First-principles data

Calculations on Zr on Si's site near the interface of orthorhombic Hf0.5Zr0.5O2(100) on amorphous SiO2 (1.1 Å into the amorphous SiO2 from interface 1, at a site bonded to 4 O) with TASK (remark: one site in one model; involves a charge at which the stack's own anions bond to each other; the same calculation in HSE06 missed its lab check) yield an effective correlation energy U (charge +1) of -0.83 eV.
With PBEsol ΔSCF on r2SCAN+rVV10 geometries, we obtain for a Si atom (in SiH2; bonded to 2 H, and to 2 O of the surface) of reacted SiH2Cl2 (split into SiH2 (on O) and 2 × Cl (on La)) on hydroxylated hexagonal La2O3(0001) (10.0 OH/nm²) (coverage = 0.83/nm2) (remark: its lab check passed, but had no case like this; one of several forms of this termination; the surface is metastable, as it has a lower form; other products may be lower; a little less sure, as it converged slowly) a core-level Si 2p3/2 binding energy (from the vacuum level of the adsorbate-free surface, calibrated to one measured line) of 106.07 eV.
Calculations on the reaction O-Si(OEt)3* + H2O + H2O → O-Si(OH)(OEt)2* + EtOH + H2O (co-reactant's ligand exchange; following O-H* + Si(OEt)4 → O-Si(OEt)3* + EtOH; the grafted Si is bonded to one O of the surface) on silanol-terminated SiO2(101) in the α-cristobalite structure, α_OH = 4.9 OH/nm² (single silanols only) (1.63 nm² slab cell) with ωB97M-V//r2SCAN+rVV10 (remark: r2SCAN+rVV10 missed its lab check on barriers; a lower path may exist) yield an activation barrier (from the adsorbed state) of 1.61 eV, a transition-state energy (relative to the separated reactants) of 0.48 eV, a reverse barrier (from the adsorbed products) of 0.89 eV and an overall barrier (largest rise from any state to a later one, desorption included) of 1.61 eV.
With HSE, we obtain for interstitial F in bixbyite In2O3 (space group Ia-3) (net spin 1 μB at charge 0 and 0 μB at charge -1) (remark: one vibration describes it poorly; such barriers missed their lab check, and real ones can be far lower) a classical capture barrier from the configuration-coordinate curves (electron capture at charge 0) of 0.00 eV.
With r2SCAN on r2SCAN+rVV10 geometries, we obtain for an S atom (in CH3O3S; bonded to 3 O and C) of the adsorbed product of the step OH* + MeSO3H → O3SMe* + H2O on hydroxylated (111)-oriented slab of bixbyite Y2O3 with 3.1 bridged OH groups per nm² (coverage = 0.52/nm2) (remark: the product may have lower forms) a Bader charge of S (ground state) of 3.25 e, a Bader charge of S (with the core hole, counting its charge) of 2.42 e and an adsorbate's gain of Bader electrons with the core hole (which overstates the charge transfer) of 0.13.
Calculations on one H2O molecule in ZrSiO4 glass (deepest energy well in a single cell, centered 2.35 Å from the closest atom of the undisturbed matrix, with a closest contact of 1.55 Å between H and O) with r2SCAN on r2SCAN+rVV10 geometries (remark: not checked against measurements; a learned potential made the glass; for the intact gas, which may also react with the glass) yield a solution energy (from the free gas, negative if bound) of -1.08 eV.
With r2SCAN+rVV10, we obtain for (Ge,Ti)-codoped Hf0.5Zr0.5O2 in the non-polar Pbcn phase, with Ge on 3.12% and Ti on 3.12% of cation sites (fully relaxed Hf15Zr15GeTiO64 supercell, one special quasi-random structure) (remark: not checked against measurements) an energy relative to the polar Pca21 phase of 54.6 meV per formula unit.
Calculations on the reaction Ti-O + HCl → Ti-Cl + H-O of one molecule with one Ti-O bond in amorphous TiO2 (at one 2.02 Å bond picked as typical, with the attacked Ti bonded to 6 O, and the leaving O to 3 Ti at angles of 101° and 138° to the bond) with rev-vdW-DF2 on r2SCAN+rVV10 geometries (remark: the same calculation in r2SCAN+rVV10 missed its lab check on reaction energies; a learned potential made the glass; other bonds change too; the search is unsure in glasses with a metal; the molecule splits at another bond first; the attacked bond doesn't fully break) yield a reaction energy (from the free gas and the empty glass, negative if favourable) of 1.21 eV.
Calculations on the dissociation of adsorbed AlH2(N(CH3)2) into adsorbed AlH2 and adsorbed N(CH3)2 on Al-terminated Ni2Al3(10-11) with harmonic transition-state theory on optB88-vdW//rev-vdW-DF2 (remark: the same calculation in rev-vdW-DF2 missed its lab check on barriers; only an estimate, as no saddle converged) yield a log10 of the forward rate constant in s⁻¹ (200 °C) of 5.2, a log10 of the forward rate constant in s⁻¹ (300 °C) of 6.6, a log10 of the forward rate constant in s⁻¹ (400 °C) of 7.5, a log10 of the backward rate constant in s⁻¹ (300 °C, per site at unit coverages) of 7.7 and a log10 of the reaction probability per collision from the gas (300 °C) of 0.0.
Calculations on the complex formed by the arsenic vacancy and a gallium antisite on the arsenic site (V_As–Ga_As) in ZB gallium(III) arsenide (charge 0, spin 1/2, about C1 symmetry, nucleus: As with 4 Ga at 2.45 to 2.50 Å, 4.12 Å from the atom with the most spin) with HSE (remark: the isotropic part lacks core polarization; in a test radical the isotropic part was over 25% off the all-electron value) yield an isotropic ⁷⁵As hyperfine coupling a of 65.7 MHz and an axial ⁷⁵As hyperfine coupling b (A∥ = a + 2b) of 22.6 MHz.
Calculations on the band of the antisymmetric Si-N stretch of NH bonded to two Si (mixed with the Si-N stretch of NH2 bonded to Si; 3 modes per cell) on amorphous Si2N2O surface terminated with 1.7 NH2, 3.4 OH and 3.4 NH groups per nm² (lateral cell size 1.2 nm²) with r2SCAN+rVV10 (remark: such values missed their lab check in r2SCAN+rVV10; one small patch, and a learned potential made the glass) yield a harmonic wavenumber (intensity-weighted mean) of 901 cm-1.
With HSE, we obtain for W on Zn's site with added H near the interface of amorphous HfO2 on amorphous InGaZn4O7 (0.3 Å into the amorphous HfO2 from interface 1) (remark: one site in one model; one charge is only metastable; the glass itself may hold the carrier; the passivant doesn't stay bonded at the defect; includes a wider rearrangement of the stack; its depth differs with its charge; this method missed its lab check) a transition level above valence band of amorphous InGaZn4O7 (+4/+1) of 3.40 eV.
Calculations on F on O's site next to Ti on Hf's site in HfZrO4 (space group Pc) (polar orthorhombic phase, Hf and Zr in alternate (001) planes, charge -1, spin 1, on the O site with 2 Hf and 1 Zr at a mean 2.11 Å, about C1 symmetry, nucleus: Ti with 6 O at 2.16 to 2.40 Å and 1 F at 2.19 Å, part of the defect and with the most spin) with PBEsol on HSE06 geometries (remark: transition-metal guests' couplings missed their lab check; much of the isotropic part may be the PAW potential's error; the orbital term is left out, and may be large) yield an isotropic ⁴⁷Ti hyperfine coupling a of 29.8 MHz.
With DD-PBE0 on HSE06 geometries, we obtain for substitutional manganese on the zirconium site (Mn_Zr) in monoclinic zirconium dioxide (space group P2_1/c) (charge 0, spin 3/2, about C1 symmetry, nucleus: Zr with 7 O at 2.06 to 2.28 Å, 3.3 Å from the atom with the most spin) (remark: hardly checked against measurements for such a metal; the isotropic part is numerically unsure by about 3 MHz; the isotropic part lacks core polarization) an isotropic ⁹¹Zr hyperfine coupling a of -3.52 MHz.
With HSE06 on r2SCAN geometries, we obtain for an O atom (bonded to 2 In and 1 Ga; 3.40 Å from the defect) at interstitial H (charge -1; as H on metal; nearest metals In at 1.7 Å, Ga at 2.6 Å, In at 2.8 Å, In at 3.0 Å and In at 3.4 Å) in amorphous In-Ga oxide (In:Ga = 2:1) (remark: such values missed their lab check; a learned potential made the glass; usually not the lowest form at this charge; includes a lasting rearrangement of the glass) a quadrupole coupling C_Q of ¹⁷O of 5.43 MHz.
With HSE, we obtain for Mo-site Co paired with a neighbouring Se vacancy in free-standing ML 2H-MoSe2 (remark: the spin is unsure; may be a broken-symmetry spin state; such sites, shapes and spins missed their lab check) a net spin moment (charge -1) of 0.0 μB.